With HSE06 on r²SCAN geometries, we obtain for an O atom (neighbours Ga at 1.84 Å (which has 4 O), In at 2.16 Å (3 O), In at 2.19 Å (6 O); 2.89 Å from the defect) at an O vacancy (charge +1; the missing O was bonded to 2 In and 1 Zn; nearest metals In at 2.1 Å, Zn at 2.5 Å, In at 2.5 Å, Ga at 3.1 Å and Ga at 3.6 Å) in InGaZnO4 in a low-density amorphous state at 4.75 g/cm³ (remark: not checked against measurements; a learned potential made the glass; this form is never the stable one in HSE06) an A_iso(¹⁷O) of -108 MHz, a smallest-magnitude principal component of the oxygen-17 hyperfine interaction of -98.0 MHz, a ¹⁷O hyperfine coupling Ayy (intermediate-magnitude principal value) of -98.0 MHz and a ¹⁷O hyperfine coupling Azz (largest-magnitude principal value) of -129 MHz.